At the r2SCAN+rVV10 level, CdZnAlIn3O8 [R3m] (remark: doubtful: the cell and its end members may not have kept one structure) shows a mixing enthalpy with respect to R3m CdZnIn₄O₈ and R3m CdZnAl₄O₈ of 58.27 meV/atom.